Simulation summary

When Cr migration by the vacancy mechanism in Nb2N (space group P-31m) (on Nb's site, paired with a vacancy of Nb) is calculated with RPBE on r²SCAN geometries, the m_Cr at the TS is 0 μB. When vacancy-mediated migration of chromium in AlNi (space group Pm-3m) (substituting for Ni, as a complex with a vacant Ni site) is calculated with RPBE on r²SCAN geometries, the m_Cr, lowest-energy state is 2.62 μB. When vacancy-mediated migration of chromium in WC (space group P-6m2) (substituting for W, as a complex with a vacant W site) is calculated with RPBE on r²SCAN geometries, the m_Cr at the TS is 0.69 μB. We ran RPBE on r²SCAN geometries on Cr on Mo's site in Mo3Al (space group Pm-3n) and found that its μ(Cr) is 0 μB. We ran r²SCAN on chromium interstitial migration in ZrB2 (space group P6/mmm) and found that its m_Cr, lowest-energy state is 2.23 μB, its ΔV_rel (ground state) is 25.4 Å3 and its shortest Cr-B distance in the lowest-energy state is 1.99 Å.